Computed values

CoCuAl3 in P3m1, ε_biax = +1% in the (11-20) plane by EAM (force field) → cell volume per atom 15.8 A^3/atom
luzonite-type In0.75Ga0.25As in P-43m by DFT (PBE) → cell volume per atom 28.3 A^3/atom